Ga(iPr-guan)3(s), molecular crystal, SG P-1, 2 f.u./primitive cell, hypothetical packing modeled on the In analog; rev-vdW-DF2; lowest optical phonon wavenumber at Γ 28 cm-1